Simulation summary

PET-OMAD-S (machine-learned potential) predicts that Mg4Cu2Zn (R-3m) has a C44 of 21.62 GPa, a Poisson's ratio νH in the Hill approximation of 0.331, a polycrystalline longitudinal sound velocity of 4.564 km s⁻¹, a polycrystalline transverse sound velocity of 2.294 km s⁻¹ and a Debye temperature (elastic) of 296.0 K.
PET-OMat-S (machine-learned potential) gives rhombohedral LaFe₂Si (R3m) a C44 of 29.51 GPa, a Poisson's ratio νH in the Hill approximation of 0.294, a polycrystalline longitudinal sound velocity of 4.686 km s⁻¹, a polycrystalline transverse sound velocity of 2.532 km s⁻¹ and a Debye temperature (elastic) of 320.1 K.
MACE-MPA-0 (machine-learned potential) gives rhombohedral CoPt₂Ni₂ (R3m) a C44 of 60.79 GPa, a Poisson's ratio νH in the Hill approximation of 0.338, a polycrystalline longitudinal sound velocity of 4.804 km s⁻¹, a polycrystalline transverse sound velocity of 2.374 km s⁻¹ and a Debye temperature (elastic) of 335.2 K.
PET-OMat-S (machine-learned potential) gives rhombohedral Ti₂RhNiSb₂ (R3m) a C44 of 52.48 GPa, a Poisson's ratio νH in the Hill approximation of 0.313, a polycrystalline longitudinal sound velocity of 5.147 km s⁻¹, a polycrystalline transverse sound velocity of 2.687 km s⁻¹ and a Debye temperature (elastic) of 338.5 K.
PET-OMat-S (machine-learned potential) predicts that CdHg4SSe4 (I-4m2) has a C44 of 22.13 GPa, a Poisson's ratio νH in the Hill approximation of 0.345, a polycrystalline longitudinal sound velocity of 2.998 km s⁻¹, a polycrystalline transverse sound velocity of 1.459 km s⁻¹ and a Debye temperature (elastic) of 157.3 K.
r2SCAN predicts that LiAgScAlSe4 (I-4) has a C44 of 15.97 GPa, a highest Gamma-point phonon wavenumber of the calculated cell of 353.8 cm^-1, a Poisson's ratio νH in the Hill approximation of 0.369, a polycrystalline longitudinal sound velocity of 3.838 km s⁻¹, a polycrystalline transverse sound velocity of 1.751 km s⁻¹ and a Debye temperature (elastic) of 199.8 K.
PET-OMat-S (machine-learned potential) gives tetragonal Fe₄Pt₅ (I4/mmm) a C44 of 95.53 GPa, a Poisson's ratio νH in the Hill approximation of 0.338, a polycrystalline longitudinal sound velocity of 4.292 km s⁻¹, a polycrystalline transverse sound velocity of 2.124 km s⁻¹ and a Debye temperature (elastic) of 292.7 K.
MACE-MPA-0 (machine-learned potential) gives hexagonal Pt₃Pd (P6₃/mmc) a C44 of 27.44 GPa, a Poisson's ratio νH in the Hill approximation of 0.416, a polycrystalline longitudinal sound velocity of 3.731 km s⁻¹, a polycrystalline transverse sound velocity of 1.416 km s⁻¹ and a Debye temperature (elastic) of 191.0 K.
PET-MAD-S 1.6 (machine-learned potential) predicts that tetragonal LaAu₄ (I4/mmm) has a C44 of 9.36 GPa, a Poisson's ratio νH in the Hill approximation of 0.428, a polycrystalline longitudinal sound velocity of 2.898 km s⁻¹, a polycrystalline transverse sound velocity of 1.027 km s⁻¹ and a Debye temperature (elastic) of 124.7 K.
PBEsol predicts that ZrAuZn2 (Fm-3m) has a C44 of 54.32 GPa, a Poisson's ratio νH in the Hill approximation of 0.360, a polycrystalline longitudinal sound velocity of 4.213 km s⁻¹, a polycrystalline transverse sound velocity of 1.970 km s⁻¹ and a Debye temperature (elastic) of 261.5 K.
PBEsol predicts that cubic CoPt₇ (Fm3̄m) has a C44 of 110.5 GPa, a largest local spin magnetic moment μ_spin of 2.071 μ_B, a mixing energy relative to Co and Pt in the Fm3̄m structure of -26.72 meV/atom, a Poisson's ratio νH in the Hill approximation of 0.351, a polycrystalline longitudinal sound velocity of 4.446 km s⁻¹ and a polycrystalline transverse sound velocity of 2.128 km s⁻¹.
MACE-MPA-0 (machine-learned potential) gives FePt4 (I4/m) a C44 of 116.3 GPa, a Poisson's ratio νH in the Hill approximation of 0.342, a polycrystalline longitudinal sound velocity of 4.388 km s⁻¹, a polycrystalline transverse sound velocity of 2.148 km s⁻¹ and a Debye temperature (elastic) of 290.9 K.
PET-OMAD-S (machine-learned potential) gives trigonal Pd₃AgCu₂ (P3̄m1) a C44 of 48.60 GPa, a Poisson's ratio νH in the Hill approximation of 0.342, a polycrystalline longitudinal sound velocity of 4.675 km s⁻¹, a polycrystalline transverse sound velocity of 2.289 km s⁻¹ and a Debye temperature (elastic) of 318.2 K.
SevenNet-l3i5 (machine-learned potential) predicts that NbNO (I41md) has a C44 of 15.77 GPa, a Poisson's ratio νH in the Hill approximation of 0.398, a polycrystalline longitudinal sound velocity of 6.867 km s⁻¹, a polycrystalline transverse sound velocity of 2.824 km s⁻¹ and a Debye temperature (elastic) of 398.2 K.
SevenNet-0 (machine-learned potential) predicts that rhombohedral Ba₂SrRu₃O₉ (R3̄m) has a C44 of 14.12 GPa, a highest Gamma-point phonon wavenumber of the calculated cell of 596.5 cm^-1, a Poisson's ratio νH in the Hill approximation of 0.384, a polycrystalline longitudinal sound velocity of 4.635 km s⁻¹, a polycrystalline transverse sound velocity of 2.009 km s⁻¹ and a Debye temperature (elastic) of 280.3 K.
MACE-MPA-0 (machine-learned potential) predicts that Sc5Co4Pd (P4/mmm) has a C44 of 44.71 GPa, a Poisson's ratio νH in the Hill approximation of 0.310, a polycrystalline longitudinal sound velocity of 5.609 km s⁻¹, a polycrystalline transverse sound velocity of 2.943 km s⁻¹ and a Debye temperature (elastic) of 390.6 K.
GAM predicts that tetragonal CaAl₂Te₄ (P4/nbm) has a C44 of 15.23 GPa.
PET-MAD-S 1.6+D3(BJ) (machine-learned potential) gives trigonal GeBiTe₃ (P3̄1m) a C44 of 11.18 GPa and a Poisson's ratio νH in the Hill approximation of 0.269.
MACE-MPA-0 (machine-learned potential) gives MnNi4Si6 (I-42m) a C44 of 62.08 GPa, a highest Gamma-point phonon wavenumber of the calculated cell of 453.3 cm^-1, a Poisson's ratio νH in the Hill approximation of 0.321, a polycrystalline longitudinal sound velocity of 6.424 km s⁻¹, a polycrystalline transverse sound velocity of 3.297 km s⁻¹ and a Debye temperature (elastic) of 461.4 K.
PET-OMat-S (machine-learned potential) gives tetragonal Au₈Ag (I4/mmm) a C44 of 14.76 GPa, a Poisson's ratio νH in the Hill approximation of 0.462, a polycrystalline longitudinal sound velocity of 2.858 km s⁻¹, a polycrystalline transverse sound velocity of 0.759 km s⁻¹ and a Debye temperature (elastic) of 98.49 K.
MACE-MPA-0 (machine-learned potential) gives hexagonal Hf₂TiAl₃ (P6₃/mmc) a C44 of 76.46 GPa, a Poisson's ratio νH in the Hill approximation of 0.264, a polycrystalline longitudinal sound velocity of 5.529 km s⁻¹, a polycrystalline transverse sound velocity of 3.129 km s⁻¹ and a Debye temperature (elastic) of 396.5 K.
PET-OMat-S (machine-learned potential) predicts that Zr2WSi2 (P4/mbm) has a C44 of 128.3 GPa, a Poisson's ratio νH in the Hill approximation of 0.217, a polycrystalline longitudinal sound velocity of 6.223 km s⁻¹, a polycrystalline transverse sound velocity of 3.743 km s⁻¹ and a Debye temperature (elastic) of 478.3 K.
MACE-MPA-0+D3(BJ) (machine-learned potential) gives trigonal BaMg₂N₂O₈ (P3̄) a C44 of 13.26 GPa, a highest Gamma-point phonon wavenumber of the calculated cell of 955.5 cm^-1, a Poisson's ratio νH in the Hill approximation of 0.317, a polycrystalline longitudinal sound velocity of 5.240 km s⁻¹, a polycrystalline transverse sound velocity of 2.714 km s⁻¹ and a Debye temperature (elastic) of 375.9 K.
PET-OMat-S (machine-learned potential) predicts that tetragonal CoNi₃Cu₂Al₆ (P4mm) has a C44 of 100.6 GPa and a Poisson's ratio νH in the Hill approximation of 0.337.
PET-OMat-S (machine-learned potential) predicts that hexagonal WMn₂ (P6₃/mmc) has a C44 of 94.23 GPa and a Poisson's ratio νH in the Hill approximation of 0.328.
PBEsol gives Na6AsBi (P-6m2) a C44 of 8.14 GPa, a Poisson's ratio νH in the Hill approximation of 0.264, a polycrystalline longitudinal sound velocity of 3.356 km s⁻¹, a polycrystalline transverse sound velocity of 1.899 km s⁻¹ and a Debye temperature (elastic) of 207.9 K.
MACE-MPA-0 (machine-learned potential) gives Nb3W4Mo (P4mm) a C44 of 47.45 GPa, a Poisson's ratio νH in the Hill approximation of 0.369, a polycrystalline longitudinal sound velocity of 5.263 km s⁻¹, a polycrystalline transverse sound velocity of 2.396 km s⁻¹ and a Debye temperature (elastic) of 314.0 K.
rev-vdW-DF2 predicts that HfZr2S6 (P-31m) has a C44 of 11.21 GPa and a Poisson's ratio νH in the Hill approximation of 0.215.
r2SCAN gives cubic CrPt₇ (Fm3̄m) a C44 of 83.56 GPa, a largest local spin magnetic moment μ_spin of 3.443 μ_B and a Poisson's ratio νH in the Hill approximation of 0.373.
PET-OMAD-S (machine-learned potential) predicts that hexagonal HfZrAl (P6₃/mmc) has a C44 of 52.30 GPa, a highest Gamma-point phonon wavenumber of the calculated cell of 299.2 cm^-1, a Zr₂Al–Hf₂Al mixing energy (P63/mmc endmembers as reference) of 6.019 meV/atom, a Poisson's ratio νH in the Hill approximation of 0.278, a polycrystalline longitudinal sound velocity of 4.636 km s⁻¹ and a polycrystalline transverse sound velocity of 2.570 km s⁻¹.
PET-MAD-S 1.6 (machine-learned potential) predicts that trigonal Mg₂YAs₂ (P3̄m1) has a C44 of 43.34 GPa, a Poisson's ratio νH in the Hill approximation of 0.264, a polycrystalline longitudinal sound velocity of 5.102 km s⁻¹, a polycrystalline transverse sound velocity of 2.889 km s⁻¹ and a Debye temperature (elastic) of 339.3 K.
PET-OMat-S (machine-learned potential) gives rhombohedral ZnInAsTe (R3m) a C44 of 19.67 GPa, a Poisson's ratio νH in the Hill approximation of 0.276, a polycrystalline longitudinal sound velocity of 3.746 km s⁻¹, a polycrystalline transverse sound velocity of 2.082 km s⁻¹ and a Debye temperature (elastic) of 223.0 K.